First-principles data

| crystal | symmetry | case | theory | result | observed |
|---|---|---|---|---|---|
| NbCu<sub>3</sub>S<sub>3</sub>Se | R3m | - | PBEsol | min. optical phonon freq. at Γ (imag. as negative) 86.71 cm⁻¹; average ε<sub>∞</sub> 7.109; lattice thermal conductivity at 300 K, averaged over x, y and z 5.862 W/m-K; κ<sub>L</sub> perpendicular to c at 300 K 5.473 W/m-K; lattice thermal conductivity in the c direction at 300 K 6.638 W/m-K; isotopically pure lattice thermal conductivity κ<sub>pure</sub> at 300 K, averaged over x, y and z 5.928 W/m-K | - |
| rock-salt ZnO | Fm-3m | -0.5% uniaxial strain along [001] | AM05 | min. optical phonon freq. at Γ (imag. as negative) 212.3 cm⁻¹ | - |
| Cs3Rb5Te4 | Pm | - | PBEsol | min. optical phonon freq. at Γ (imag. as negative) 16.50 cm⁻¹ | - |
| ordered Mg<sub>0.75</sub>Zn<sub>0.25</sub>Se<sub>0.25</sub>Te<sub>0.75</sub> | Cm | - | r2SCAN | min. optical phonon freq. at Γ (imag. as negative) 42.85 cm⁻¹; average ε<sub>∞</sub> 5.413; n<sub>avg</sub> (long-wavelength limit, mean over directions) 2.326 | - |
| ordered Sn<sub>0.25</sub>Si<sub>0.375</sub>Ge<sub>0.375</sub> | Pm | - | r2SCAN | min. optical phonon freq. at Γ (imag. as negative) 48.97 cm⁻¹ | - |
| ordered Ga<sub>0.25</sub>Al<sub>0.75</sub>N | P-43m | 5 GPa | r2SCAN | min. optical phonon freq. at Γ (imag. as negative) 253.5 cm⁻¹; lattice thermal conductivity at 300 K, averaged over x, y and z 146.6 W/m-K; isotopically pure lattice thermal conductivity κ<sub>pure</sub> at 300 K, averaged over x, y and z 155.4 W/m-K | - |
| HgZn4S5 | I-4m2 | - | r2SCAN | min. optical phonon freq. at Γ (imag. as negative) 26.28 cm⁻¹; average ε<sub>∞</sub> 6.020; n<sub>avg</sub> (long-wavelength limit, mean over directions) 2.454 | - |
| ordered SrS<sub>0.5</sub>Se<sub>0.5</sub> | P4/mmm | - | r2SCAN | min. optical phonon freq. at Γ (imag. as negative) 76.75 cm⁻¹; lattice thermal conductivity at 300 K, averaged over x, y and z 8.251 W/m-K; κ<sub>L</sub> perpendicular to c at 300 K 8.430 W/m-K; lattice thermal conductivity in the c direction at 300 K 7.894 W/m-K; isotopically pure lattice thermal conductivity κ<sub>pure</sub> at 300 K, averaged over x, y and z 8.420 W/m-K | - |
| ordered Ga<sub>0.75</sub>Al<sub>0.25</sub>P<sub>0.5</sub>As<sub>0.5</sub> | Fmm2 | - | r2SCAN | min. optical phonon freq. at Γ (imag. as negative) 98.72 cm⁻¹; average ε<sub>∞</sub> 9.588; n<sub>avg</sub> (long-wavelength limit, mean over directions) 3.096 | - |
| TiSe<sub>2</sub> | P6<sub>3</sub>mc | (0001)-plane biaxial strain: +1.6%, cell clamped out of plane | optB88-vdW | min. optical phonon freq. at Γ (imag. as negative) 27.35 cm⁻¹ | - |
| SnTi<sub>3</sub>O<sub>8</sub> | P-43m | - | r2SCAN | min. optical phonon freq. at Γ (imag. as negative) -218.3 cm⁻¹ | - |
| ZnAgPdHf | F-43m | - | PBEsol | min. optical phonon freq. at Γ (imag. as negative) 103.3 cm⁻¹ | - |
| YAgSSe | Cmm2 | +1.5% uniaxial strain along [010] | r²SCAN+D3(BJ)-ATM | min. optical phonon freq. at Γ (imag. as negative) 32.45 cm⁻¹ | - |
| GaAuTe<sub>2</sub> | P1 | (001)-plane biaxial strain: -1% | PET-OMat-S+D3(BJ) (machine-learned potential) | min. optical phonon freq. at Γ (imag. as negative) 26.36 cm⁻¹ | - |
| CsCl-type KH | Pm-3m | +1.2% biaxial strain in the (001) plane | PBEsol | min. optical phonon freq. at Γ (imag. as negative) 397.0 cm⁻¹; average ε<sub>∞</sub> 3.215; n<sub>avg</sub> (long-wavelength limit, mean over directions) 1.793; Δn (n<sub>e</sub> − n<sub>o</sub>) -0.004 | unstrained KH (cubic, Fm-3m): refractive index 1.453 (at 589 nm) |
| Mg<sub>2</sub>HgBeSe<sub>4</sub> | R3m | - | r2SCAN | min. optical phonon freq. at Γ (imag. as negative) 22.84 cm⁻¹ | - |